DFT results

Compound	Symmetry	Theory	Remark	Orientationally averaged electronic relative permittivity εr,∞	Zero-frequency electronic refractive index (directional average)
ordered In0.5Sc0.5N	P3m1	PBEsol	doubtful	7.992	2.827
Ca3OTe2	P-3m1	PBEsol	doubtful	6.843	2.616